Calculated properties

When the (11-20) surface of CsAuF6 (R-3) (11.9 Å film) is calculated with PBEsol, the surface formation energy is 0.1 J/m².
We ran PET-MAD-S 1.6 (machine-learned potential) on the (10-11) surface of PtPd2Ge4 (R-3m) (13.5 Å film) and found that its surface formation energy is 0.8 J/m².
We ran PBEsol on the (100) surface of CaZn2Al2 (I4/mmm) (8.2 Å film) and found that its surface formation energy is 1.2 J/m².
We ran HSE06 on a (0 1 0) slab of Bi2Se2Te (Immm, No. 71) (8.7 Å thick) and found that its surface formation energy is 0.2 J/m².